Computed values

formula; space group; functional; energy of formation [eV/atom]
MgCa2SbAs; Cmc21, orthorhombic; DFT-PBEsol; -0.97